Calculated properties

clean Ru(0001) surface, band of the antisymmetric deformation of CH3 bonded to N (2 modes per cell) at the reacting site after the step NMe2* → NMe* + CH3* (earlier: NMe2 is adsorbed alone), in-plane cell area of 1.0 nm² by rev-vdW-DF2 (remark: such values missed their lab check in r2SCAN+rVV10; the product may have lower forms) → intensity-weighted harmonic frequency ΣI_iω_i/ΣI_i 1408 cm^-1
a-Si3N4 with coverages of 4.3 nm⁻² for F and 4.3 nm⁻² for NH, etch step H(g) → H (on the site's neighbour N), with none of the surface's bonds parted (the first reaction of H• near the Si-N back bond (to *NH) of (*N)2(*NH)SiF), near the site: one N that starts bonded to H at 1.01, Si at 1.69 and Si at 1.71 Å, 1.16 nm² cell by r²SCAN+rVV10 (remark: one patch of a glass that a learned potential made; one site of one small amorphous model; the surface is metastable, as it has a lower form) → N-H distance at the transition state (a bond that the reaction forms) 1.40 Å, lower bound for the imaginary wavenumber at the transition state 1617 cm^-1
the gas-phase ligand exchange Ga(C2H5)2(CH3) + Al(CH3)3 → Ga(C2H5)(CH3)2 + Al(C2H5)(CH3)2 by collision-limit rate theory on CCSD(T)//ωB97X-D3(BJ) (remark: not checked against measurements; no saddle was found, and the real rate may be far lower) → common logarithm of an upper bound on the second-order rate coefficient in cm³ molecule⁻¹ s⁻¹ at 100 °C in the infinite-pressure limit -9.7, common logarithm of an upper bound on the second-order rate coefficient in cm³ molecule⁻¹ s⁻¹ at 200 °C in the infinite-pressure limit -9.6, common logarithm of an upper bound on the second-order rate coefficient in cm³ molecule⁻¹ s⁻¹ at 300 °C in the infinite-pressure limit -9.5, common logarithm of an upper bound on the second-order rate coefficient in cm³ molecule⁻¹ s⁻¹ at 400 °C in the infinite-pressure limit -9.5
cubic MgO (Fm-3m), Tc_Mg, charge +3, spin 1, about D4h symmetry, nucleus: O with 1 Tc at 2.01 Å and 5 Mg at 2.16 to 2.28 Å, 2.01 Å from the atom with the most spin, mean of 2 alike by DFT-HSE06 → ¹⁷O principal hyperfine coupling constant (smallest in magnitude) 6.40 MHz, principal component of A(¹⁷O) with the second-largest magnitude -8.00 MHz, principal component of A(¹⁷O) with the largest absolute value -8.00 MHz, core spin-polarisation contribution to A_iso(¹⁷O) 6.22 MHz
zircon (ZrSiO4), (Al_Si + V_O) complex, charge +2, spin 1/2, about C1 symmetry, nucleus: Zr with 8 O at 2.11 to 2.31 Å, 2.18 Å from the atom with the most spin by DFT-HSE06 → quadrupolar coupling constant of ⁹¹Zr -20.8 MHz, ηQ 0.42, spin-up minus spin-down electron count in the atom's Voronoi cell -0.009 electrons, PAW-sphere s spin population of the atom -0.002 electrons, p-orbital spin population in the atom's PAW sphere -0.001 electrons, d contribution to the site's PAW-sphere spin magnetisation -0.008 electrons
T-phase (P42/nmc) Hf0.5Zr0.5O2 (112) film with 8 layers of metal ions and vacuum on both sides, indices based on a 3.6 × 3.6 × 5.2 Å unit cell, layered Hf/Zr ordering, 5 adsorbed H2O per face, 37 Å² surface cell by r²SCAN+rVV10 (remark: not checked against measurements; it may have no barrier to the lower form; only metastable) → energy measured from the monoclinic (P21/c) bulk and a reservoir of free H2O at 0 K -155.0 meV per cation, E − E_min (E_min: lowest energy found for this film) 78 meV per cation
InAlP2 (P-4m2), Ag on In's site by DFT-HSE06 → nearest-neighbour Ag–P distance, charge state -2 2.49 Å, off-center distance of the Ag dopant, charge state -2 0.01 Å
amorphous phase of In-Ga-Zn-O with 1:3:2 cation stoichiometry, O atom (bonded to 1 Ga and 3 Zn; to 1 In, 1 Ga and 2 Zn without the defect; 3.68 Å from the defect) at interstitial H (charge -1; as a hydroxyl; nearest metals Zn at 2.7 Å, Ga at 2.7 Å, Ga at 2.9 Å, In at 2.9 Å and Ga at 3.2 Å) by LAK on r²SCAN geometries (remark: such values missed their lab check; a learned potential made the glass; metals trap two of the electrons, and in HSE06 such forms are almost never as stable as charge +1) → C_Q (e²qQ/h) of ¹⁷O -4.10 MHz
non-polar orthorhombic (Pbcn) HfO2 with S on 6.25% of the anion sites, Hf32O60S4 supercell, cell shape and volume relaxed to zero stress by DFT-r2SCAN (remark: not checked against measurements) → calculated Eg (counting any defect levels) 3.9 eV
Si(NH2)2(OH)-NHSiH3 + NH2OH (via O) in aqueous solution, Si-N bond cleavage (silicon nitride cluster model), with 3 extra explicit water molecules and 1 M etchant, via an associative route by LC-ωPBE-D3(BJ)/SMD//B3LYP-D4 (remark: this method missed its lab check) → ΔG(INT3, adduct) vs. separated reactants at 25 °C 42.6 kJ/mol
amorphous gallium zinc oxide with an atomic Ga:Zn ratio of 1:1, Ga atom (bonded to 4 O; 3.12 Å from the defect) at an O vacancy holding one H (charge +1; as H on metal; the missing O was bonded to 1 Ga and 3 Zn; nearest metals Zn at 2.0 Å, Zn at 2.0 Å, Ga at 2.1 Å, Zn at 2.1 Å and Ga at 3.2 Å) by DFT-r2SCAN (remark: such values missed their lab check; a learned potential made the glass) → ⁷¹Ga quadrupolar coupling constant C_Q 19.0 MHz, asymmetry parameter η of the electric field gradient tensor 0.40
GaEt3 adsorbed on bare Al(111), coverage 0.91 per nm², reacted: split into GaC4H10 (on Al) and C2H5 (on Al), 1 Ga-C bond opened by r²SCAN+rVV10 (remark: this method missed its lab check; other products may be lower) → energy of reactive adsorption from the gas phase, negative for exothermic adsorption -0.96 eV